Calculated properties

NiCr<sub>2</sub>Te<sub>4</sub> (space group Fd-3m) by r²SCAN -> log moment slope with log volume 1.00, hydrostatic bulk modulus 60.3 GPa
Sc4Au3Ga (space group R-3m) by r²SCAN -> mean Bader basin volume (Sc) 11.2 Å³, mean Bader basin volume (Au) 28.7 Å³, mean Bader basin volume (Ga) 23.2 Å³